Calculations on the Fe$_{\mathrm{i}}$–H$_{\mathrm{i}}$ pair in Si-I (charge +2, spin 3/2, about Cs symmetry, nucleus: Si with 4 Si at 2.35 to 2.41 Å and 1 Fe at 2.77 Å, 2.77 Å from the atom with the most spin, mean of 2 alike) with DD-PBE0 on HSE06 geometries yield a net spin on the atom (in its Voronoi cell) of -0.002 electrons.